Task: estimate the HSE06 on r2SCAN+rVV10 geometries result for a substrate-free ZrO2 film with a thickness of 2 cation layers, cut parallel to the (111) plane of the polar Pca21 crystal (polar axis along c, 4 H2O adsorbed on each surface and 1 H⁺ transferred from the positive to the negative surface per 46 Å² cell) (remark: not checked against measurements; some molecules are loosely bound and turn easily; sensitive to the arrangement of H; the k-mesh can miss a band edge).
Answer: ionisation energy (polarization's positive face) 6.99 eV, ionisation energy (polarization's negative face) 6.31 eV, electron affinity (polarization's positive face) 1.29 eV, electron affinity (polarization's negative face) 0.61 eV and calculated band gap (counting any surface states) 5.70 eV

Q: What does one-shot HSE06 on r2SCAN+rVV10 orbitals and geometries give for an unsupported 12-cation-layer HfO2 (001) slab cleaved from the monoclinic P21/c phase (uncovered surfaces) (remark: not checked against measurements; the k-mesh can miss a band edge)?
A: The ionisation energy (mean of both faces) is 8.16 eV, the electron affinity (mean of both faces) is 2.77 eV and the calculated band gap (counting any surface states) is 5.39 eV.

Q: What does r2SCAN+rVV10 give for a free-standing (-111) film of 5 cation layers cut from monoclinic (P21/c) Hf0.5Zr0.5O2 (Hf and Zr in alternate planes, bare) (remark: not checked against measurements; the k-mesh can miss a band edge)?
A: The ionisation energy (mean of both faces) is 6.83 eV, the electron affinity (mean of both faces) is 2.85 eV and the calculated band gap (counting any surface states) is 3.98 eV.

Task: estimate the r2SCAN+rVV10 result for a free-standing wurtzite (P6_3mc) ZnO(0001) slab with 6 cation layers ((2×2) surface cell, NH2⁻ on the positive face and H⁺ on the negative face, 2 of each added per 36 Å²) (remark: the same calculation in HSE06 missed its lab check; sensitive to the arrangement of H; the k-mesh can miss a band edge).
Answer: ionisation energy (from the bulk band edge, polarization's positive face) 4.65 eV and ionisation energy (from the bulk band edge, polarization's negative face) 4.85 eV